Calculated properties

[rev-vdW-DF2] surface reaction MoN(CO)2(ads) → Mo(CO)2(ads) + N(ads) on the Mo/N termination of β-Mo2N(001): magnitude of the transition state's imaginary frequency (rigid slab) = 178 cm-1, net Bader charge on the adsorbate in the transition state = -1.77 e